First-principles data

## Sn_ad on free-standing ML 2H-MoSe₂
rev-vdW-DF2 results
stable charge state at midgap Fermi level: 0.00 e